Relaxed structures from a DFT study of interstitial C at the 90° Shockley partial in Ge (Fd-3m)

They can include metastable forms and reference structures, such as a clean host or a free molecule. Learned potentials proposed many of the starting structures, and made any amorphous part.

The defect in the dipole's cell (CGe576, charge -1, net moment 1 μB), relaxed in r2SCAN:
577
Lattice="19.6782 -19.7375 0.0104 21.9969 19.7375 -0.0297 0 0 16.0607" pbc="T T T"
Ge 20.501 -16.856 0.018
Ge 22.781 -16.014 0.016
Ge 15.713 -13.589 0.006
Ge 22.694 -13.556 0.01
Ge 18.036 -12.75 0.01
Ge 24.972 -12.688 0.007
Ge 11.001 -10.309 0.011
Ge 18.016 -10.282 0.008
Ge 24.953 -10.244 0.003
Ge 20.34 -9.455 0.006
Ge 20.381 -6.992 0.007
Ge 27.286 -6.984 -0.004
Ge 15.734 -6.167 0.001
Ge 22.707 -6.161 0.003
Ge 29.595 -6.194 0.016
Ge 8.614 -6.143 0.006
Ge 29.658 -3.75 0.048
Ge 36.359 -3.842 -0.001
Ge 8.533 -3.666 -0.002
Ge 15.841 -3.696 0.002
Ge 22.821 -3.702 0.004
Ge 3.835 -2.874 0.023
Ge 18.216 -2.886 0.001
Ge 25.152 -2.867 -0.004
Ge 18.53 -0.433 0.008
Ge 1.159 0.418 0.049
Ge 20.865 0.413 -0.01
Ge 28.135 2.849 -0.013
Ge 35.476 2.766 -0.006
Ge 7.669 2.92 -0.004
Ge 21.148 2.867 0
Ge 14.355 3.015 0.016
Ge 30.544 3.604 -0.001
Ge 23.491 3.704 -0.002
Ge 37.784 3.68 -0.015
Ge 16.659 3.756 0.001
Ge 30.619 6.098 -0.002
Ge 16.721 6.191 0.001
Ge 23.605 6.166 -0.004
Ge 32.976 6.917 -0.017
Ge 19.026 6.999 -0.004
Ge 25.944 6.983 -0.003
Ge 19.051 9.446 -0.002
Ge 25.979 9.451 -0.006
Ge 14.463 10.249 0.008
Ge 21.354 10.278 -0.008
Ge 28.313 10.267 -0.002
Ge 14.443 12.681 0.028
Ge 21.322 12.734 -0.008
Ge 28.29 12.744 -0.009
Ge 16.741 13.471 -0.009
Ge 23.624 13.565 -0.01
Ge 23.531 16.024 -0.01
Ge 18.916 16.821 -0.007
Ge 3.515 -0.409 0.093
Ge 7.95 0.451 0.074
Ge 31.98 -3.05 0.156
Ge 13.924 0.637 0.275
Ge 32.672 -0.751 0.775
Ge 11.604 0.648 1.308
Ge 11.038 3.001 1.842
Ge 12.201 -6.087 1.941
Ge 12.239 -3.581 1.875
Ge 34.91 -0.7 1.86
Ge 8.714 7.069 1.937
Ge 17.028 -16.866 2.014
Ge 19.325 -16.02 2.022
Ge 19.226 -13.562 2.016
Ge 26.122 -13.524 1.999
Ge 14.495 -12.807 2.014
Ge 21.53 -12.734 2.014
Ge 14.498 -10.308 2.007
Ge 21.502 -10.276 2.011
Ge 28.379 -10.247 1.981
Ge 16.838 -9.471 2.018
Ge 30.695 -9.5 2
Ge 9.835 -9.439 2.019
Ge 23.806 -9.437 2.012
Ge 30.697 -7.084 2.008
Ge 16.879 -6.99 2.021
Ge 23.841 -6.985 2.011
Ge 9.846 -6.928 2.009
Ge 19.225 -6.175 2.017
Ge 26.152 -6.164 2.002
Ge 5.038 -3.683 2.035
Ge 19.336 -3.707 2.022
Ge 26.245 -3.71 2.006
Ge 35.291 -3.092 2.047
Ge 21.685 -2.876 2.011
Ge 28.556 -2.906 2.036
Ge 7.361 -2.824 2.045
Ge 14.684 -2.822 1.987
Ge 21.941 -0.418 2.015
Ge 28.786 -0.441 1.958
Ge 17.494 0.414 2.037
Ge 24.292 0.421 1.982
Ge 39.389 0.411 1.996
Ge 31.69 2.764 2.041
Ge 4.26 2.889 2.018
Ge 17.716 2.87 2.012
Ge 24.628 2.872 2.008
Ge 34.158 3.513 1.988
Ge 20.036 3.7 2.01
Ge 27.01 3.68 2.011
Ge 6.505 3.771 1.982
Ge 13.268 3.895 1.996
Ge 34.149 6.039 1.986
Ge 20.144 6.157 2.005
Ge 27.108 6.153 2.005
Ge 13.297 6.3 2.007
Ge 29.472 6.937 2.021
Ge 15.609 7.024 2.007
Ge 22.461 6.995 2.003
Ge 29.5 9.437 2.006
Ge 15.616 9.451 2.013
Ge 22.499 9.456 2.003
Ge 17.912 10.26 2.01
Ge 24.819 10.286 2
Ge 17.882 12.699 2.014
Ge 24.797 12.752 2.001
Ge 20.163 13.547 2.004
Ge 27.117 13.587 1.999
Ge 20.069 15.997 2
Ge 22.343 16.846 1.997
Ge 22.035 19.31 2.007
Ge 32.998 -6.329 2.093
Ge 15.179 -0.389 2.083
Ge 4.678 0.439 2.1
Ge 33.017 -3.917 2.157
Ge 7.09 -0.352 2.203
Ge 31.106 0.345 2.294
Ge 11.745 -0.358 3.612
Ge 11.137 -2.767 3.911
Ge 35.868 0.346 3.886
Ge 9.882 3.854 3.864
Ge 9.87 6.277 3.921
Ge 20.5 -16.852 4.033
Ge 22.781 -16.011 4.033
Ge 15.724 -13.589 4.018
Ge 22.684 -13.56 4.024
Ge 18.044 -12.754 4.023
Ge 24.973 -12.727 4.017
Ge 11.004 -10.307 4.02
Ge 18.021 -10.287 4.021
Ge 24.939 -10.283 4.015
Ge 20.344 -9.462 4.019
Ge 27.232 -9.464 3.997
Ge 13.334 -9.435 4.006
Ge 20.382 -7 4.019
Ge 27.24 -7.036 4.007
Ge 13.354 -6.929 3.984
Ge 29.552 -6.307 4.006
Ge 22.703 -6.166 4.017
Ge 8.686 -6.053 4.028
Ge 15.717 -6.136 4.027
Ge 29.584 -3.902 4.013
Ge 15.794 -3.654 4.035
Ge 22.81 -3.708 4.015
Ge 8.675 -3.532 4.025
Ge 3.805 -2.88 4.033
Ge 18.189 -2.87 4.032
Ge 25.131 -2.879 4.009
Ge 3.475 -0.418 4.045
Ge 25.362 -0.421 3.995
Ge 38.245 -0.444 3.967
Ge 1.145 0.423 4.029
Ge 20.848 0.416 4.049
Ge 27.687 0.379 3.961
Ge 28.154 2.819 4.026
Ge 35.488 2.811 3.972
Ge 14.29 2.905 3.982
Ge 21.15 2.87 4.02
Ge 7.616 3.017 4.018
Ge 16.605 3.699 4.015
Ge 23.492 3.709 4.011
Ge 37.806 3.679 3.988
Ge 16.7 6.15 4.013
Ge 30.636 6.081 4.049
Ge 23.61 6.175 4.009
Ge 32.993 6.92 4.001
Ge 19.008 6.972 4.014
Ge 25.95 7.001 4.005
Ge 12.159 7.065 4.014
Ge 19.042 9.422 4.015
Ge 12.158 9.482 4.019
Ge 25.995 9.476 4.006
Ge 14.478 10.215 4.036
Ge 21.341 10.267 4.012
Ge 28.335 10.311 4.002
Ge 21.313 12.724 4.013
Ge 28.337 12.804 4.001
Ge 16.745 13.486 4.04
Ge 23.612 13.558 4.007
Ge 23.511 16.015 4.006
Ge 18.931 16.834 4.015
Ge 36.38 -3.818 4.079
Ge 31.826 -3.03 4.133
Ge 18.487 -0.415 4.094
Ge 14.04 0.442 4.066
Ge 30.601 3.573 4.09
Ge 14.474 12.63 4.066
Ge 8.053 0.63 4.305
Ge 31.262 -0.661 4.582
Ge 10.361 0.64 5.346
Ge 28.969 -0.635 5.756
Ge 10.918 2.983 5.872
Ge 17.008 -16.869 6.041
Ge 19.31 -16.031 6.042
Ge 19.218 -13.571 6.037
Ge 26.117 -13.51 6.04
Ge 14.55 -12.748 6.026
Ge 21.523 -12.743 6.034
Ge 14.527 -10.269 6.012
Ge 21.493 -10.285 6.031
Ge 28.385 -10.258 6
Ge 16.861 -9.451 6.026
Ge 23.797 -9.456 6.023
Ge 30.687 -9.465 6.032
Ge 9.837 -9.443 6.029
Ge 16.896 -6.982 6.023
Ge 23.825 -7.006 6.025
Ge 30.688 -7.045 6.037
Ge 9.847 -6.937 6.031
Ge 19.239 -6.17 6.026
Ge 26.131 -6.197 6.015
Ge 12.197 -6.094 6.01
Ge 26.2 -3.758 6.017
Ge 5.018 -3.7 6.03
Ge 19.351 -3.709 6.026
Ge 12.228 -3.59 5.987
Ge 28.506 -3.014 5.995
Ge 21.698 -2.875 6.025
Ge 35.186 -2.933 6.028
Ge 7.322 -2.82 6.022
Ge 34.966 -0.454 5.969
Ge 21.984 -0.422 6.034
Ge 24.313 0.425 6.016
Ge 39.358 0.407 5.995
Ge 4.259 2.9 6.033
Ge 17.699 2.866 6.031
Ge 24.627 2.878 6.016
Ge 13.229 3.74 6
Ge 20.028 3.692 6.025
Ge 26.998 3.693 6.009
Ge 34.312 3.657 6.014
Ge 6.511 3.793 6.045
Ge 34.228 6.135 6.004
Ge 13.264 6.185 6.008
Ge 20.139 6.153 6.024
Ge 27.102 6.164 6.011
Ge 8.727 7.047 5.956
Ge 15.579 6.964 6.024
Ge 22.459 6.987 6.018
Ge 29.455 6.978 6.017
Ge 15.608 9.396 6.035
Ge 22.496 9.449 6.019
Ge 29.493 9.464 6.01
Ge 17.904 10.23 6.027
Ge 24.815 10.278 6.014
Ge 17.887 12.671 6.035
Ge 24.789 12.742 6.013
Ge 20.16 13.551 6.022
Ge 27.106 13.575 6.006
Ge 20.078 16.009 6.028
Ge 22.354 16.853 6.021
Ge 22.045 19.319 6.011
Ge 32.995 -6.289 6.059
Ge 32.97 -3.87 6.097
Ge 14.642 -2.819 6.071
Ge 6.803 -0.382 6.133
Ge 4.498 0.433 6.078
Ge 17.324 0.422 6.109
Ge 31.986 2.796 6.07
Ge 14.897 -0.351 6.21
Ge 32.669 0.382 6.221
Ge 10.229 -0.39 7.624
Ge 10.857 -2.803 7.918
Ge 27.935 0.351 7.855
Ge 9.884 3.843 7.914
Ge 15.726 -13.577 8.045
Ge 22.688 -13.56 8.044
Ge 18.045 -12.744 8.047
Ge 24.967 -12.693 8.039
Ge 11.009 -10.297 8.038
Ge 18.021 -10.275 8.041
Ge 24.946 -10.251 8.034
Ge 13.347 -9.458 8.023
Ge 20.344 -9.452 8.04
Ge 27.248 -9.433 8.008
Ge 13.384 -6.969 8.001
Ge 20.383 -6.989 8.04
Ge 27.274 -6.993 8.022
Ge 15.74 -6.162 8.035
Ge 22.709 -6.161 8.036
Ge 29.581 -6.2 8.041
Ge 8.616 -6.142 8.037
Ge 29.626 -3.759 8.033
Ge 36.333 -3.787 8.022
Ge 8.533 -3.666 8.03
Ge 15.847 -3.692 8.037
Ge 22.821 -3.7 8.036
Ge 18.223 -2.883 8.039
Ge 25.152 -2.87 8.025
Ge 25.519 -0.423 7.955
Ge 38.315 -0.437 8.032
Ge 20.886 0.41 8.04
Ge 35.989 0.354 8.031
Ge 28.2 2.822 7.968
Ge 35.507 2.804 8.033
Ge 7.667 2.919 8.028
Ge 21.151 2.864 8.032
Ge 14.353 3.015 8.049
Ge 30.608 3.614 7.994
Ge 23.492 3.7 8.026
Ge 37.81 3.692 8.033
Ge 16.657 3.755 8.037
Ge 30.641 6.11 7.997
Ge 16.721 6.189 8.038
Ge 23.605 6.163 8.025
Ge 9.861 6.265 7.967
Ge 32.997 6.935 8.007
Ge 12.159 7.04 8.01
Ge 19.025 6.998 8.033
Ge 25.943 6.982 8.02
Ge 19.052 9.443 8.038
Ge 12.158 9.463 8.018
Ge 25.979 9.452 8.021
Ge 14.471 10.223 8.032
Ge 21.351 10.282 8.027
Ge 28.308 10.281 8.017
Ge 14.457 12.644 8.045
Ge 21.32 12.739 8.031
Ge 28.288 12.754 8.015
Ge 16.728 13.509 8.019
Ge 23.622 13.57 8.025
Ge 23.53 16.029 8.03
Ge 18.905 16.836 8.025
Ge 20.49 -16.857 8.057
Ge 22.773 -16.019 8.051
Ge 31.939 -3.025 8.127
Ge 3.833 -2.872 8.057
Ge 3.494 -0.41 8.126
Ge 18.543 -0.431 8.05
Ge 1.127 0.415 8.089
Ge 7.95 0.451 8.105
Ge 13.922 0.637 8.309
Ge 32.449 -0.643 8.418
Ge 11.603 0.649 9.34
Ge 12.24 -3.58 9.906
Ge 34.637 -0.644 9.857
Ge 11.037 3.001 9.873
Ge 26.12 -13.524 10.032
Ge 21.527 -12.734 10.049
Ge 14.501 -10.309 10.041
Ge 21.504 -10.275 10.045
Ge 28.375 -10.245 10.014
Ge 30.683 -9.485 10.036
Ge 9.839 -9.438 10.048
Ge 23.808 -9.434 10.044
Ge 30.683 -7.065 10.044
Ge 23.848 -6.981 10.043
Ge 9.848 -6.928 10.04
Ge 26.159 -6.157 10.033
Ge 12.202 -6.086 9.973
Ge 26.26 -3.703 10.035
Ge 35.206 -3.023 10.04
Ge 28.574 -2.899 10.048
Ge 14.685 -2.821 10.02
Ge 22.017 -0.42 10.045
Ge 28.805 -0.443 9.989
Ge 24.409 0.405 10.009
Ge 31.674 2.781 10.047
Ge 17.718 2.872 10.046
Ge 24.653 2.865 10.018
Ge 34.147 3.517 10.019
Ge 20.039 3.698 10.041
Ge 27.032 3.657 9.997
Ge 6.503 3.771 10.014
Ge 13.267 3.896 10.028
Ge 34.148 6.04 10.015
Ge 27.119 6.14 10.011
Ge 20.146 6.154 10.037
Ge 13.296 6.302 10.04
Ge 15.608 7.027 10.043
Ge 22.463 6.993 10.032
Ge 29.469 6.966 10.01
Ge 8.711 7.071 9.97
Ge 22.501 9.455 10.034
Ge 29.496 9.456 10.015
Ge 17.905 10.276 10.039
Ge 24.821 10.284 10.029
Ge 17.868 12.721 10.041
Ge 24.798 12.751 10.032
Ge 20.153 13.558 10.036
Ge 27.118 13.586 10.03
Ge 20.052 16.009 10.038
Ge 22.33 16.85 10.032
Ge 17.017 -16.875 10.069
Ge 19.314 -16.025 10.065
Ge 19.222 -13.566 10.055
Ge 14.493 -12.809 10.05
Ge 16.84 -9.469 10.052
Ge 16.884 -6.988 10.055
Ge 32.993 -6.351 10.075
Ge 19.233 -6.171 10.052
Ge 32.985 -3.957 10.115
Ge 5.038 -3.684 10.068
Ge 19.351 -3.703 10.058
Ge 21.708 -2.873 10.051
Ge 7.361 -2.824 10.076
Ge 15.18 -0.389 10.116
Ge 4.672 0.438 10.128
Ge 17.495 0.415 10.071
Ge 31.089 0.367 10.089
Ge 39.334 0.397 10.075
Ge 4.258 2.888 10.05
Ge 15.614 9.453 10.05
Ge 21.997 19.309 10.053
Ge 7.087 -0.353 10.231
Ge 11.743 -0.358 11.642
Ge 32.449 -0.563 11.832
Ge 11.136 -2.767 11.941
Ge 9.883 3.857 11.894
Ge 24.979 -12.713 12.049
Ge 24.954 -10.263 12.047
Ge 13.332 -9.437 12.038
Ge 27.247 -9.43 12.029
Ge 27.275 -6.991 12.041
Ge 13.355 -6.931 12.016
Ge 29.579 -6.207 12.046
Ge 35.637 0.275 11.987
Ge 35.409 2.766 12.029
Ge 14.291 2.905 12.011
Ge 21.164 2.866 12.044
Ge 28.149 2.857 12.04
Ge 7.618 3.018 12.047
Ge 37.749 3.638 12.033
Ge 16.605 3.703 12.047
Ge 23.509 3.7 12.029
Ge 30.534 3.68 12.045
Ge 30.614 6.148 12.036
Ge 16.699 6.156 12.047
Ge 23.618 6.167 12.033
Ge 9.87 6.28 11.951
Ge 32.986 6.916 12.031
Ge 19.008 6.976 12.041
Ge 25.961 6.987 12.022
Ge 12.158 7.073 12.043
Ge 19.04 9.427 12.038
Ge 12.155 9.492 12.048
Ge 26 9.466 12.029
Ge 21.341 10.268 12.04
Ge 28.339 10.303 12.03
Ge 21.309 12.725 12.039
Ge 28.339 12.797 12.031
Ge 23.611 13.556 12.036
Ge 23.507 16.013 12.035
Ge 18.911 16.865 12.045
Ge 20.504 -16.852 12.068
Ge 22.784 -16.005 12.066
Ge 15.701 -13.622 12.055
Ge 22.691 -13.552 12.056
Ge 18.025 -12.768 12.058
Ge 11.005 -10.31 12.054
Ge 18.017 -10.297 12.054
Ge 20.342 -9.463 12.052
Ge 20.392 -6.998 12.053
Ge 22.717 -6.157 12.052
Ge 8.686 -6.056 12.059
Ge 15.717 -6.137 12.058
Ge 29.652 -3.771 12.051
Ge 36.343 -3.762 12.074
Ge 15.797 -3.654 12.066
Ge 22.846 -3.698 12.055
Ge 8.675 -3.534 12.055
Ge 31.925 -2.951 12.068
Ge 3.803 -2.884 12.064
Ge 18.194 -2.87 12.062
Ge 25.181 -2.863 12.055
Ge 3.474 -0.42 12.073
Ge 18.506 -0.416 12.117
Ge 25.48 -0.41 12.06
Ge 38.14 -0.427 12.058
Ge 1.146 0.422 12.056
Ge 14.037 0.442 12.095
Ge 20.878 0.411 12.065
Ge 27.846 0.399 12.07
Ge 14.472 10.241 12.065
Ge 14.455 12.661 12.086
Ge 16.723 13.529 12.055
Ge 8.054 0.63 12.333
Ge 10.362 0.641 13.375
Ge 31.495 0.345 13.865
Ge 10.919 2.983 13.902
Ge 14.502 -10.307 14.042
Ge 28.387 -10.252 14.028
Ge 12.195 -6.096 14.039
Ge 12.226 -3.592 14.016
Ge 24.327 0.424 14.04
Ge 39.388 0.399 14.008
Ge 31.72 2.806 14.027
Ge 24.626 2.879 14.049
Ge 13.23 3.741 14.028
Ge 20.035 3.692 14.048
Ge 26.991 3.701 14.042
Ge 34.16 6.046 14.044
Ge 13.266 6.186 14.034
Ge 20.143 6.153 14.048
Ge 27.099 6.168 14.043
Ge 22.466 6.983 14.043
Ge 8.729 7.052 13.985
Ge 22.5 9.445 14.044
Ge 29.491 9.457 14.047
Ge 17.9 10.238 14.046
Ge 24.821 10.269 14.04
Ge 17.877 12.679 14.04
Ge 24.792 12.735 14.039
Ge 20.156 13.549 14.047
Ge 27.109 13.566 14.038
Ge 20.066 16.004 14.041
Ge 22.346 16.849 14.046
Ge 22.065 19.318 14.044
Ge 17.004 -16.881 14.069
Ge 19.306 -16.031 14.071
Ge 19.22 -13.57 14.066
Ge 26.121 -13.506 14.069
Ge 14.497 -12.802 14.055
Ge 21.527 -12.735 14.064
Ge 21.504 -10.274 14.061
Ge 16.841 -9.474 14.056
Ge 30.684 -9.453 14.059
Ge 9.835 -9.448 14.062
Ge 23.812 -9.432 14.054
Ge 16.887 -6.997 14.053
Ge 23.857 -6.976 14.059
Ge 30.686 -7.03 14.063
Ge 9.845 -6.941 14.062
Ge 32.98 -6.258 14.092
Ge 19.233 -6.179 14.055
Ge 26.171 -6.143 14.052
Ge 32.957 -3.835 14.108
Ge 5.019 -3.707 14.059
Ge 19.352 -3.715 14.054
Ge 26.296 -3.687 14.065
Ge 35.195 -2.976 14.094
Ge 21.703 -2.877 14.054
Ge 28.629 -2.884 14.072
Ge 7.322 -2.821 14.051
Ge 14.639 -2.82 14.098
Ge 21.994 -0.423 14.059
Ge 29.061 -0.446 14.059
Ge 4.504 0.434 14.102
Ge 17.325 0.422 14.127
Ge 4.266 2.901 14.061
Ge 17.704 2.866 14.057
Ge 34.166 3.531 14.05
Ge 6.515 3.796 14.074
Ge 15.575 6.98 14.054
Ge 29.454 6.972 14.053
Ge 15.599 9.418 14.066
Ge 34.704 -0.542 14.182
Ge 6.807 -0.383 14.16
Ge 14.897 -0.351 14.234
C 32.956 -0.157 15.028
Ge 10.229 -0.39 15.653
Ge 10.856 -2.803 15.947
Ge 9.886 3.844 15.943
Ge 27.254 -9.425 16.037
Ge 13.379 -6.976 16.029
Ge 25.433 -0.414 16.04
Ge 38.355 -0.45 16.032
Ge 36.04 0.336 16.023
Ge 27.793 0.399 15.979
Ge 9.863 6.266 15.994
Ge 12.162 7.039 16.035
Ge 12.16 9.461 16.038
Ge 13.338 -9.468 16.051
